Formula	Symmetry	Method	Average volume per atom [Å3/atom]
orthorhombic BiGa2Sb2	#36	r²SCAN	31
GaV12O6	R-3	PBEsol	10